Relaxed structures from a DFT study of V on Si's site at the Si core of the 90° Shockley partial in SiC (F-43m)

They can include metastable forms and reference structures, such as a clean host or a free molecule. Learned potentials proposed many of the starting structures, and made any amorphous part.

The defect in the dipole's cell (C288Si287V, charge +2, net moment 1 μB), relaxed in r2SCAN:
576
Lattice="15.0888 -15.1411 0.0158 16.9147 15.1411 -0.0209 0 0 12.3218" pbc="T T T"
Si 17.45 -12.279 0.013
C 12.054 -10.417 0.011
Si 13.835 -9.78 0.01
C 8.444 -7.884 0.017
C 13.824 -7.883 0.006
Si 15.608 -7.255 0.005
C 15.645 -5.363 0.003
C 20.928 -5.38 0.005
Si 22.701 -4.785 0.021
Si 6.615 -4.716 0.011
C 22.754 -2.901 0.023
C 27.846 -2.917 0.007
C 6.498 -2.798 0.007
Si 2.869 -2.194 0.013
C 2.616 -0.306 0.035
C 14.292 -0.314 -0.002
Si 0.804 0.324 0.005
Si 6.003 0.404 0.024
C 16.276 2.212 -0.005
C 27.268 2.156 0.005
Si 18.082 2.844 -0.007
Si 29.042 2.827 -0.006
Si 12.826 2.902 -0.001
C 18.153 4.735 -0.001
C 23.548 4.681 0.028
C 12.865 4.763 0.004
Si 25.351 5.323 0.005
Si 14.631 5.38 0.001
Si 19.951 5.355 0.004
C 9.34 7.242 -0.003
C 14.636 7.255 0.005
C 19.969 7.256 0.002
Si 11.104 7.854 0.019
Si 16.401 7.889 -0.001
Si 21.758 7.884 0.007
C 11.082 9.714 0.046
C 16.365 9.775 -0.004
C 21.738 9.797 -0.003
Si 12.828 10.356 0.005
Si 18.127 10.409 -0.007
C 18.032 12.299 -0.014
Si 14.47 12.907 -0.017
Si 10.914 0.502 0.129
Si 23.544 2.753 0.065
Si 24.524 -2.324 0.17
C 25.057 -0.501 0.606
Si 8.811 0.497 1.183
C 26.591 -0.494 1.316
C 13.052 -12.936 1.548
C 14.738 -10.406 1.55
C 20.027 -10.36 1.534
Si 16.503 -9.769 1.549
C 11.131 -7.89 1.548
C 16.491 -7.883 1.545
C 21.776 -7.88 1.538
Si 12.932 -7.259 1.548
Si 23.546 -7.29 1.549
Si 18.261 -7.247 1.544
C 12.968 -5.354 1.546
C 18.292 -5.367 1.542
C 7.554 -5.301 1.549
Si 20.068 -4.751 1.545
Si 9.372 -4.689 1.512
Si 14.777 -4.732 1.545
C 20.15 -2.868 1.538
C 14.883 -2.837 1.545
C 9.445 -2.744 1.473
Si 11.373 -2.153 1.53
Si 16.703 -2.204 1.537
C 22.17 -0.382 1.487
C 16.935 -0.317 1.522
Si 18.764 0.312 1.496
Si 30.172 0.312 1.513
C 3.256 2.233 1.536
C 13.646 2.22 1.538
C 18.959 2.2 1.526
C 8.442 2.312 1.467
Si 20.796 2.804 1.532
Si 4.969 2.919 1.524
Si 10.2 2.95 1.523
Si 15.429 2.853 1.538
C 15.495 4.738 1.54
C 20.846 4.71 1.542
C 26.244 4.664 1.539
C 10.216 4.793 1.537
Si 6.693 5.409 1.509
Si 11.989 5.384 1.542
Si 17.277 5.37 1.539
C 17.292 7.26 1.54
C 22.668 7.252 1.549
Si 13.748 7.874 1.546
Si 19.072 7.891 1.54
C 13.715 9.749 1.548
C 19.044 9.789 1.535
Si 15.463 10.395 1.536
Si 20.821 10.43 1.538
C 15.372 12.28 1.524
Si 17.108 12.93 1.525
C 16.891 14.822 1.522
Si 14.811 -12.295 1.552
Si 11.131 -9.81 1.552
Si 7.545 -7.244 1.56
C 23.543 -5.445 1.558
Si 25.293 -4.837 1.624
C 3.823 -2.811 1.559
Si 21.926 -2.272 1.552
Si 26.966 -2.33 1.555
Si 5.592 -2.133 1.587
C 5.334 -0.25 1.617
C 11.751 -0.299 1.58
Si 13.505 0.334 1.551
Si 3.465 0.352 1.568
Si 26.268 2.723 1.552
Si 22.654 5.324 1.567
C 11.988 7.242 1.555
C 25.264 -2.995 1.714
C 24.383 2.106 1.656
Si 23.92 0.231 1.868
C 9.099 -0.281 2.907
Si 8.595 -2.107 3.032
C 29.279 -0.337 3.012
Si 21.341 0.268 3.017
Si 27.401 0.263 2.963
Si 7.57 2.957 3.016
C 7.579 4.803 3.042
C 15.715 -12.925 3.091
Si 17.458 -12.281 3.096
C 12.05 -10.424 3.089
C 17.394 -10.4 3.089
Si 13.833 -9.784 3.088
Si 19.145 -9.753 3.083
C 8.443 -7.887 3.097
C 13.824 -7.888 3.086
C 19.131 -7.885 3.083
Si 15.608 -7.256 3.085
Si 20.895 -7.27 3.08
Si 10.238 -7.244 3.085
C 15.646 -5.366 3.083
C 20.904 -5.415 3.084
C 10.261 -5.31 3.075
Si 22.671 -4.844 3.091
Si 12.088 -4.713 3.086
Si 17.434 -4.734 3.082
Si 6.651 -4.646 3.095
C 22.677 -3.019 3.088
C 27.849 -2.904 3.102
C 12.176 -2.81 3.098
C 17.536 -2.847 3.079
C 6.65 -2.666 3.091
Si 2.864 -2.197 3.095
Si 14.038 -2.194 3.089
Si 19.329 -2.223 3.076
C 2.633 -0.305 3.096
C 14.296 -0.31 3.102
C 19.545 -0.334 3.055
Si 0.82 0.326 3.075
Si 16.111 0.327 3.08
Si 10.874 0.354 3.081
C 11.014 2.237 3.057
C 16.283 2.213 3.076
C 21.657 2.157 3.095
C 27.243 2.162 3.065
C 5.82 2.354 3.07
Si 18.089 2.843 3.071
Si 29.031 2.816 3.061
Si 12.792 2.861 3.07
C 12.845 4.736 3.081
C 18.158 4.736 3.077
C 23.545 4.68 3.128
Si 25.352 5.321 3.087
Si 9.341 5.405 3.071
Si 14.62 5.366 3.079
Si 19.957 5.357 3.082
C 14.629 7.245 3.084
C 9.338 7.253 3.081
C 19.978 7.265 3.08
Si 11.108 7.85 3.101
Si 16.397 7.884 3.08
Si 21.771 7.901 3.086
C 11.092 9.699 3.128
C 16.362 9.771 3.076
C 21.765 9.831 3.075
Si 12.828 10.359 3.094
Si 18.124 10.406 3.074
C 18.028 12.297 3.066
Si 14.465 12.916 3.056
Si 6.011 0.511 3.213
Si 23.533 2.754 3.185
Si 24.358 -2.348 3.266
C 23.844 -0.514 3.731
Si 8.114 0.525 4.247
C 22.304 -0.502 4.403
C 26.734 -0.382 4.548
C 13.038 -12.939 4.623
Si 14.805 -12.3 4.629
C 14.734 -10.41 4.63
C 20.029 -10.36 4.632
Si 11.149 -9.787 4.63
Si 16.501 -9.772 4.628
C 11.141 -7.876 4.624
C 16.488 -7.886 4.626
C 21.778 -7.879 4.621
Si 12.937 -7.254 4.625
Si 18.258 -7.252 4.623
Si 23.547 -7.28 4.637
Si 7.543 -7.24 4.638
C 12.973 -5.354 4.622
C 18.288 -5.374 4.623
C 23.545 -5.429 4.644
C 7.551 -5.302 4.633
Si 20.062 -4.765 4.622
Si 9.365 -4.677 4.625
Si 14.779 -4.733 4.623
C 20.136 -2.892 4.62
C 3.813 -2.828 4.625
C 14.887 -2.841 4.624
C 9.406 -2.743 4.621
Si 21.909 -2.329 4.61
Si 26.96 -2.273 4.632
Si 11.302 -2.17 4.646
Si 16.704 -2.205 4.62
Si 5.578 -2.15 4.633
C 16.934 -0.318 4.619
Si 13.458 0.345 4.635
Si 18.744 0.316 4.601
Si 30.151 0.309 4.571
C 3.256 2.232 4.625
C 13.631 2.222 4.617
C 18.946 2.205 4.616
C 8.435 2.325 4.55
Si 20.776 2.819 4.62
Si 26.339 2.803 4.637
Si 4.973 2.92 4.621
Si 10.188 2.913 4.585
Si 15.427 2.852 4.614
C 15.491 4.735 4.619
C 20.839 4.72 4.627
C 26.279 4.709 4.622
C 10.214 4.769 4.607
Si 22.647 5.337 4.649
Si 6.696 5.407 4.594
Si 11.984 5.375 4.621
Si 17.276 5.367 4.618
C 11.987 7.236 4.637
C 17.29 7.256 4.619
C 22.664 7.259 4.63
Si 13.748 7.869 4.625
Si 19.07 7.886 4.62
C 13.717 9.741 4.627
C 19.04 9.782 4.613
Si 15.463 10.396 4.615
Si 20.815 10.42 4.615
C 15.371 12.286 4.602
Si 17.108 12.932 4.603
C 16.891 14.824 4.586
Si 25.302 -4.825 4.683
C 25.279 -2.975 4.739
C 5.192 -0.281 4.691
C 11.579 -0.279 4.677
Si 3.424 0.344 4.653
C 24.557 2.14 4.741
Si 24.988 0.257 4.954
C 7.887 -0.283 5.985
Si 21.515 0.259 6.047
Si 8.333 -2.157 6.099
C 19.632 -0.338 6.101
C 29.362 -0.34 6.126
Si 27.566 0.262 6.081
C 21.689 2.157 6.137
C 5.875 2.264 6.149
C 11.048 2.334 6.149
Si 7.584 2.947 6.1
C 7.579 4.792 6.13
Si 9.344 5.393 6.146
C 18.033 12.299 6.146
Si 14.47 12.907 6.143
C 15.709 -12.926 6.171
Si 17.454 -12.28 6.174
C 12.054 -10.416 6.172
C 17.394 -10.396 6.169
Si 13.835 -9.78 6.171
Si 19.144 -9.737 6.164
C 8.443 -7.883 6.178
C 13.824 -7.884 6.168
C 19.137 -7.868 6.164
Si 15.608 -7.255 6.167
Si 20.906 -7.251 6.162
Si 10.241 -7.249 6.165
C 15.646 -5.364 6.165
C 20.928 -5.381 6.166
C 10.273 -5.332 6.152
Si 22.701 -4.785 6.182
Si 6.602 -4.7 6.171
Si 12.093 -4.724 6.162
Si 17.435 -4.734 6.163
C 22.754 -2.901 6.184
C 27.846 -2.918 6.168
C 6.535 -2.797 6.166
C 12.192 -2.826 6.16
C 17.54 -2.844 6.16
Si 2.873 -2.196 6.173
Si 14.037 -2.203 6.161
Si 19.34 -2.22 6.152
C 2.623 -0.307 6.193
C 14.282 -0.315 6.162
Si 0.808 0.324 6.165
Si 16.096 0.325 6.151
Si 6.051 0.385 6.19
Si 10.969 0.507 6.24
C 16.273 2.212 6.157
C 27.268 2.156 6.166
Si 18.081 2.844 6.154
Si 23.544 2.754 6.226
Si 29.042 2.827 6.155
Si 12.825 2.901 6.155
C 18.152 4.734 6.16
C 23.548 4.681 6.189
C 12.859 4.76 6.163
Si 25.351 5.325 6.165
Si 14.629 5.378 6.161
Si 19.95 5.354 6.165
C 9.341 7.242 6.157
C 14.634 7.253 6.165
C 19.967 7.254 6.163
Si 11.105 7.854 6.179
Si 16.4 7.888 6.16
Si 21.756 7.885 6.168
C 11.082 9.714 6.207
C 16.364 9.774 6.156
C 21.734 9.793 6.157
Si 12.828 10.355 6.166
Si 18.127 10.408 6.154
Si 24.524 -2.324 6.331
C 25.057 -0.501 6.767
Si 8.744 0.524 7.404
C 26.591 -0.494 7.477
C 9.408 -2.743 7.614
C 22.171 -0.382 7.649
C 8.441 2.321 7.636
C 13.052 -12.936 7.708
Si 14.811 -12.295 7.711
C 14.738 -10.406 7.71
C 20.03 -10.363 7.693
Si 11.131 -9.81 7.713
Si 16.503 -9.769 7.709
C 11.131 -7.889 7.708
C 16.491 -7.884 7.706
C 21.776 -7.881 7.699
Si 12.931 -7.259 7.708
Si 23.547 -7.29 7.71
Si 7.543 -7.24 7.719
Si 18.261 -7.248 7.704
C 12.967 -5.354 7.707
C 18.293 -5.368 7.703
C 23.543 -5.446 7.719
C 7.55 -5.299 7.709
Si 20.069 -4.752 7.705
Si 9.366 -4.678 7.671
Si 14.776 -4.733 7.705
C 20.151 -2.869 7.699
C 3.828 -2.811 7.716
C 14.881 -2.838 7.704
Si 21.926 -2.272 7.713
Si 26.966 -2.33 7.715
Si 11.325 -2.172 7.682
Si 16.702 -2.205 7.698
Si 5.607 -2.147 7.724
C 11.695 -0.297 7.734
C 16.931 -0.318 7.684
Si 13.492 0.343 7.706
Si 18.763 0.312 7.657
Si 30.172 0.311 7.672
Si 3.471 0.351 7.724
C 3.261 2.232 7.696
C 13.636 2.223 7.697
C 18.958 2.2 7.687
Si 26.268 2.723 7.713
Si 20.795 2.804 7.693
Si 4.976 2.915 7.681
Si 15.426 2.855 7.698
Si 10.2 2.951 7.695
C 15.492 4.737 7.701
C 20.845 4.709 7.703
C 26.243 4.664 7.7
C 10.216 4.79 7.698
Si 22.653 5.325 7.728
Si 6.694 5.409 7.67
Si 11.988 5.383 7.705
Si 17.275 5.369 7.7
C 11.987 7.241 7.716
C 17.29 7.26 7.701
C 22.667 7.252 7.71
Si 13.748 7.874 7.707
Si 19.071 7.89 7.701
C 13.714 9.748 7.709
C 19.043 9.788 7.697
Si 15.463 10.395 7.697
Si 20.82 10.429 7.696
C 15.372 12.28 7.685
Si 17.107 12.93 7.684
C 16.89 14.821 7.679
Si 25.293 -4.837 7.785
C 5.346 -0.256 7.774
C 24.384 2.106 7.817
C 25.264 -2.996 7.875
Si 23.92 0.231 8.03
C 9.09 -0.283 9.077
Si 27.401 0.263 9.124
C 12.05 -10.424 9.25
C 17.394 -10.4 9.248
Si 13.833 -9.784 9.249
Si 19.144 -9.753 9.242
C 13.824 -7.888 9.247
C 19.131 -7.885 9.243
Si 15.608 -7.257 9.246
Si 20.895 -7.27 9.241
Si 10.238 -7.245 9.245
C 15.647 -5.366 9.244
C 20.904 -5.416 9.245
C 10.259 -5.309 9.231
Si 12.086 -4.712 9.245
Si 17.434 -4.735 9.242
C 22.677 -3.02 9.249
C 12.169 -2.806 9.246
C 17.536 -2.847 9.238
Si 2.861 -2.197 9.246
Si 14.032 -2.196 9.244
Si 19.329 -2.223 9.236
Si 8.585 -2.112 9.178
C 2.626 -0.306 9.248
C 19.545 -0.335 9.215
C 29.28 -0.337 9.172
Si 0.817 0.325 9.232
Si 16.102 0.328 9.237
Si 21.341 0.268 9.178
C 11.011 2.238 9.225
C 16.279 2.212 9.235
C 27.243 2.162 9.225
C 5.82 2.355 9.234
Si 18.087 2.842 9.232
Si 29.031 2.816 9.222
Si 12.791 2.861 9.239
Si 7.57 2.963 9.19
C 12.844 4.735 9.243
C 18.157 4.735 9.238
C 7.579 4.804 9.208
Si 25.352 5.32 9.247
Si 9.342 5.405 9.236
Si 14.62 5.366 9.242
Si 19.956 5.357 9.242
C 14.629 7.244 9.245
C 9.339 7.252 9.242
C 19.977 7.265 9.24
Si 16.397 7.883 9.241
Si 21.77 7.9 9.245
C 16.361 9.77 9.237
C 21.764 9.83 9.237
Si 18.124 10.406 9.234
C 18.026 12.296 9.225
Si 14.465 12.916 9.217
C 15.713 -12.926 9.25
Si 17.457 -12.281 9.254
C 8.443 -7.888 9.256
Si 22.671 -4.845 9.252
Si 6.649 -4.648 9.253
C 27.849 -2.904 9.263
C 6.646 -2.666 9.253
C 14.271 -0.309 9.26
Si 10.861 0.359 9.265
C 21.657 2.156 9.256
Si 23.533 2.754 9.346
C 23.545 4.68 9.289
Si 11.108 7.849 9.262
C 11.092 9.699 9.289
Si 12.828 10.358 9.255
Si 24.358 -2.348 9.428
Si 5.989 0.511 9.373
C 23.844 -0.514 9.892
Si 8.091 0.521 10.406
C 22.304 -0.502 10.564
C 26.735 -0.382 10.709
Si 30.15 0.309 10.732
C 8.437 2.316 10.72
C 16.891 14.824 10.746
C 13.038 -12.939 10.784
Si 14.804 -12.3 10.789
C 14.734 -10.41 10.79
C 20.026 -10.357 10.792
Si 11.149 -9.788 10.791
Si 16.5 -9.772 10.789
C 11.141 -7.877 10.784
C 16.488 -7.886 10.787
C 21.778 -7.878 10.783
Si 12.937 -7.254 10.785
Si 18.258 -7.252 10.784
Si 23.547 -7.28 10.798
Si 7.543 -7.247 10.797
C 12.973 -5.353 10.781
C 18.288 -5.374 10.784
C 23.545 -5.429 10.805
C 7.552 -5.307 10.792
Si 20.062 -4.765 10.783
Si 25.302 -4.825 10.844
Si 9.366 -4.697 10.786
Si 14.779 -4.732 10.782
C 20.136 -2.892 10.78
C 3.805 -2.829 10.784
C 14.887 -2.84 10.779
C 9.432 -2.746 10.757
Si 21.908 -2.329 10.771
Si 26.96 -2.273 10.793
Si 11.331 -2.154 10.806
Si 16.703 -2.205 10.778
Si 5.558 -2.134 10.774
C 5.16 -0.276 10.844
C 16.93 -0.318 10.775
Si 3.403 0.343 10.808
Si 13.441 0.345 10.807
Si 18.741 0.316 10.759
C 3.249 2.232 10.784
C 13.633 2.222 10.78
C 18.946 2.205 10.775
Si 20.775 2.818 10.78
Si 26.339 2.803 10.798
Si 4.965 2.924 10.783
Si 10.195 2.909 10.764
Si 15.425 2.85 10.777
C 15.492 4.735 10.781
C 20.838 4.72 10.787
C 26.279 4.709 10.783
C 10.213 4.767 10.77
Si 22.646 5.335 10.81
Si 6.694 5.408 10.759
Si 11.984 5.374 10.787
Si 17.276 5.366 10.779
C 11.987 7.235 10.798
C 17.29 7.256 10.78
C 22.664 7.258 10.791
Si 13.748 7.869 10.787
Si 19.07 7.886 10.78
C 13.717 9.741 10.788
C 19.04 9.782 10.775
Si 15.462 10.396 10.776
Si 20.814 10.42 10.774
C 15.371 12.286 10.763
Si 17.108 12.932 10.763
C 25.279 -2.975 10.9
C 11.574 -0.271 10.853
C 24.557 2.14 10.902
Si 24.988 0.257 11.115
C 7.772 -0.266 12.128
Si 21.514 0.259 12.207
Si 27.567 0.262 12.243
C 15.707 -12.926 12.332
C 17.393 -10.395 12.33
Si 19.142 -9.736 12.326
C 19.136 -7.866 12.325
Si 10.244 -7.254 12.326
Si 20.905 -7.25 12.323
C 10.276 -5.333 12.313
Si 12.098 -4.723 12.322
Si 17.435 -4.733 12.323
C 12.203 -2.827 12.32
C 17.539 -2.844 12.319
Si 14.048 -2.199 12.321
Si 19.34 -2.22 12.312
V 8.326 -2.111 12.256
C 19.63 -0.338 12.26
C 29.363 -0.34 12.288
Si 16.096 0.326 12.31
C 21.689 2.158 12.297
C 5.859 2.275 12.309
C 11.068 2.342 12.315
Si 7.579 2.941 12.269
C 7.576 4.79 12.291
Si 9.342 5.392 12.309
